Calculated properties

We ran DFT (r2SCAN) on an In atom (neighbours O at 2.08, 2.08, 2.12 and 2.14 Å; H at 1.82 Å; nearest metal Zn at 3.28 Å; 1.82 Å from the defect) at an O vacancy holding one H (charge +1; as H on metal; the missing O was bonded to 3 In; nearest metals In at 2.1 Å, In at 2.1 Å, In at 2.1 Å, Ga at 3.5 Å and In at 3.8 Å) in In-Ga-Zn oxide (amorphous, 3:1:1 metal atomic ratio) (remark: not checked against measurements; a learned potential made the glass; without the cell's charged background, about 0.2 eV higher per unit of positive charge; with the core hole its sign may differ) and found that its initial-state In 1s core-level shift (CLS) from the mean In binding energy in the defect-free film is 0.45 eV and its defect-induced initial-state shift in the In 1s binding energy of the same atom is 0.27 eV.
We ran DFT (r2SCAN) on an In atom (bonded to 4 O; 3.28 Å from the defect) at an O vacancy holding one H (charge -1; as H on metal; the missing O was bonded to 2 Ga and 1 Zn; nearest metals Zn at 1.6 Å, Ga at 1.8 Å, Ga at 1.9 Å, Zn at 3.2 Å and In at 3.3 Å) in non-crystalline InGaZnO₄ (remark: not checked against measurements; a learned potential made the glass; it may ionize in a larger cell; metals trap two of the electrons, and in HSE06 such forms are almost never as stable as charge +1; without the cell's charged background, about 0.2 eV higher per unit of positive charge; with the core hole its sign may differ) and found that its initial-state In 1s core-level shift (CLS) from the mean In binding energy in the defect-free film is 0.09 eV and its defect-induced initial-state shift in the In 1s binding energy of the same atom is 0.00 eV.
When an In atom (bonded to 5 O; to 6 O without the defect; 2.17 Å from the defect) at an O vacancy (charge +2; the missing O was bonded to 3 In and 1 Zn; nearest metals In at 2.0 Å, In at 2.2 Å, In at 2.6 Å, Zn at 2.8 Å and Zn at 2.9 Å) in In-Zn-O in the amorphous phase (In:Zn at. ratio 1:3) is calculated with DFT (r2SCAN) (remark: not checked against measurements; a learned potential made the glass; includes a lasting rearrangement of the glass; without the cell's charged background, about 0.2 eV higher per unit of positive charge; with the core hole its sign may differ), the initial-state In 1s core-level shift (CLS) from the mean In binding energy in the defect-free film is 0.30 eV and the defect-induced initial-state shift in the In 1s binding energy of the same atom is 0.41 eV.
We ran DFT (r2SCAN) on an In atom (bonded to 6 O; 3.99 Å from the defect) at an O vacancy holding one H (charge +1; as H on metal; the missing O was bonded to 3 In and 1 Zn; nearest metals In at 2.0 Å, Zn at 2.5 Å, In at 2.6 Å, In at 2.8 Å and In at 3.0 Å) in amorphous In-Zn oxide (In:Zn = 5:1) (remark: not checked against measurements; a learned potential made the glass; without the cell's charged background, about 0.2 eV higher per unit of positive charge; with the core hole its sign may differ) and found that its initial-state In 1s core-level shift (CLS) from the mean In binding energy in the defect-free film is -0.28 eV and its defect-induced initial-state shift in the In 1s binding energy of the same atom is 0.12 eV.
When an In atom (bonded to 6 O; 2.89 Å from the defect) at interstitial H (charge -1; as H on metal; nearest metals Zn at 1.6 Å, In at 1.9 Å, Ga at 2.8 Å, In at 2.9 Å and In at 2.9 Å) in In-Ga-Zn oxide (amorphous, 1:2:1 metal atomic ratio) is calculated with DFT (r2SCAN) (remark: not checked against measurements; a learned potential made the glass; usually not the lowest form at this charge; without the cell's charged background, about 0.2 eV higher per unit of positive charge; with the core hole its sign may differ), the initial-state In 1s core-level shift (CLS) from the mean In binding energy in the defect-free film is -0.13 eV and the defect-induced initial-state shift in the In 1s binding energy of the same atom is -0.07 eV.
We ran DFT (r2SCAN) on an In atom (bonded to 5 O; 3.81 Å from the defect) at an O vacancy (charge 0; the missing O was bonded to 3 In and 1 Zn; nearest metals In at 1.8 Å, Zn at 1.8 Å, In at 2.5 Å, In at 3.1 Å and Zn at 3.6 Å) in In-Ga-Zn oxide (amorphous, 4:2:3 metal atomic ratio) (remark: not checked against measurements; a learned potential made the glass; with the core hole its sign may differ) and found that its initial-state In 1s core-level shift (CLS) from the mean In binding energy in the defect-free film is 0.28 eV and its defect-induced initial-state shift in the In 1s binding energy of the same atom is 0.04 eV.
We ran DFT (r2SCAN) on an In atom (with a share of the trapped electrons; neighbours O at 2.25, 2.30, 2.35, 2.56 and 2.64 Å; nearest metal Zn at 2.84 Å; 3.27 Å from the defect) at interstitial H (charge -1; as a hydroxyl; nearest metals Ga at 2.3 Å, Zn at 2.6 Å, Ga at 2.7 Å, Zn at 2.9 Å and Zn at 3.3 Å) in In-Ga-Zn oxide (amorphous, 1:3:2 metal atomic ratio) (remark: not checked against measurements; a learned potential made the glass; metals trap two of the electrons, and in HSE06 such forms are almost never as stable as charge +1; without the cell's charged background, about 0.2 eV higher per unit of positive charge; with the core hole its sign may differ) and found that its initial-state In 1s core-level shift (CLS) from the mean In binding energy in the defect-free film is 0.25 eV and its defect-induced initial-state shift in the In 1s binding energy of the same atom is 0.20 eV.
We ran DFT (r2SCAN) on an In atom (bonded to 6 O; to 5 O without the defect; 2.72 Å from the defect) at interstitial H (charge +1; as a hydroxyl; nearest metals Zn at 2.3 Å, In at 2.6 Å, Ga at 2.7 Å, In at 2.7 Å and In at 2.9 Å) in In-Ga-Zn oxide (amorphous, 4:1:1 metal atomic ratio) (remark: not checked against measurements; a learned potential made the glass; includes a lasting rearrangement of the glass; without the cell's charged background, about 0.2 eV higher per unit of positive charge; with the core hole its sign may differ) and found that its initial-state In 1s core-level shift (CLS) from the mean In binding energy in the defect-free film is -0.18 eV and its defect-induced initial-state shift in the In 1s binding energy of the same atom is 0.11 eV.
We ran DFT (r2SCAN) on an In atom (bonded to 6 O; 2.76 Å from the defect) at an O vacancy holding two H (charge +2; as one H on metal and a hydroxyl; the missing O was bonded to 4 In; nearest metals In at 1.9 Å, In at 2.2 Å, In at 2.3 Å, In at 2.5 Å and In at 3.7 Å) in non-crystalline In₂O₃ (remark: not checked against measurements; a learned potential made the glass; without the cell's charged background, about 0.2 eV higher per unit of positive charge; with the core hole its sign may differ) and found that its initial-state In 1s core-level shift (CLS) from the mean In binding energy in the defect-free film is 0.04 eV and its defect-induced initial-state shift in the In 1s binding energy of the same atom is 0.32 eV.
We ran DFT (r2SCAN) on an In atom (bonded to 6 O; 3.80 Å from the defect) at interstitial H (charge +1; as a hydroxyl; nearest metals Ga at 2.4 Å, In at 2.6 Å, Zn at 2.6 Å, Ga at 2.8 Å and In at 3.1 Å) in In-Ga-Zn oxide (amorphous, 3:2:1 metal atomic ratio) (remark: not checked against measurements; a learned potential made the glass; without the cell's charged background, about 0.2 eV higher per unit of positive charge; with the core hole its sign may differ) and found that its initial-state In 1s core-level shift (CLS) from the mean In binding energy in the defect-free film is 0.17 eV and its defect-induced initial-state shift in the In 1s binding energy of the same atom is 0.08 eV.
When an In atom (bonded to 5 O; 2.97 Å from the defect) at interstitial H (charge +1; as a hydroxyl; nearest metals Ga at 2.5 Å, Zn at 2.5 Å, In at 3.0 Å, Ga at 3.4 Å and In at 3.4 Å) in In-Ga-Zn oxide (amorphous, 1:4:1 metal atomic ratio) is calculated with DFT (r2SCAN) (remark: not checked against measurements; a learned potential made the glass; without the cell's charged background, about 0.2 eV higher per unit of positive charge; with the core hole its sign may differ), the initial-state In 1s core-level shift (CLS) from the mean In binding energy in the defect-free film is 0.24 eV and the defect-induced initial-state shift in the In 1s binding energy of the same atom is 0.04 eV.
We ran DFT (r2SCAN) on an In atom (bonded to 6 O; 3.14 Å from the defect) at interstitial H (charge -1; as H on metal; nearest metals Zn at 1.7 Å, Zn at 1.8 Å, In at 2.1 Å, In at 3.1 Å and In at 3.3 Å) in In-Ga-Zn oxide (amorphous, 2:1:1 metal atomic ratio) (remark: not checked against measurements; a learned potential made the glass; usually not the lowest form at this charge; without the cell's charged background, about 0.2 eV higher per unit of positive charge; with the core hole its sign may differ) and found that its initial-state In 1s core-level shift (CLS) from the mean In binding energy in the defect-free film is -0.16 eV and its defect-induced initial-state shift in the In 1s binding energy of the same atom is 0.14 eV.